We ran DFT-PBE on HfZrSiGeO₈ (I4̄) and found that its alloy formation enthalpy from the I4̄ parent compounds HfZrGe₂O₈ and HfZrSi₂O₈ is 4.965 meV/atom.